At the r2SCAN+rVV10 level, Rh1 Ti1 (No. 123) ((001)-plane biaxial strain: -2%) (remark: doubtful) shows a strain energy per atom of 9.506 meV/atom.
According to HSE06+D3, HfS2Br2 (C2/m) (+4.5% biaxial strain in the (001) plane) (remark: doubtful: two programs disagree under rev-vdW-DF2) has a strain energy per atom of 27.75 meV/atom.
At the CHGNet 0.3.0 (machine-learned potential) level, Al1 Mn1 (No. 221) (-0.75% uniaxial strain parallel to [111]) shows a strain energy per atom of 0.232 meV/atom and a tension-positive uniaxial stress of -0.792 GPa.
According to MACE-MPA-0 (machine-learned potential), BaPbAl4S8 (P422) (-1.5% biaxial strain in the (100) plane) has a strain energy per atom of 2.989 meV/atom and a ⟨σ∥⟩ (tension positive) of -1.306 GPa.
At the PET-OMat-S (machine-learned potential) level, Mn1 N3 Sr3 (No. 176) ((0001)-plane biaxial strain: -1%) shows a strain energy per atom of 0.833 meV/atom and a ⟨σ∥⟩ (tension positive) of -0.750 GPa.
According to r2SCAN, Nb12WO33 (C2) (+1% biaxial strain in the (100) plane, other dimensions held) has a strain energy per atom of 3.374 meV/atom and a ⟨σ∥⟩ (tension positive) of 3.782 GPa.
At the SevenNet-l3i5 (machine-learned potential) level, Pb6S5Se (C2/m) (+1.6% uniaxial strain along [100], other dimensions held) shows a strain energy per atom of 1.774 meV/atom and a tension-positive uniaxial stress of 1.258 GPa.
At the r2SCAN level, Ag1 B1 C4 N4 (No. 215) (-1.6% uniaxial strain parallel to [001]) shows a strain energy per atom of 0.064 meV/atom and a tension-positive uniaxial stress of -0.047 GPa.